DFT results

According to r²SCAN+U, Hg3VTe2F6 (C2/m) has an effective density of states in the valence band at 300 K of 3.5e+20 per cm³, a ΔE to next VB (same spin) of 1.09 eV and a separation of the valence-band edges of the two spin channels of 1.14 eV.
At the r²SCAN+rVV10 level, FrLuMnSe3 (Cmcm, No. 63) shows a conduction-band effective mass of 2.10 m0.
According to r2SCAN, Zr2CoPdCu2In2 (P-4m2, No. 115) has a B_0 of 135 GPa.
According to r2SCAN, CaLa2Ga2 (P4/mbm, No. 127) has a magnitude of e²qQ/h at the La site of 72.7 MHz, a highest NQR transition frequency for La of 15.4 MHz, an electric field gradient V_zz at Ga of -1.21 ×10²¹ V/m², a Ga quadrupolar asymmetry parameter η_Q of 0.02, a magnitude of e²qQ/h at the Ga site of 5.02 MHz and a highest NQR transition frequency for Ga of 2.51 MHz.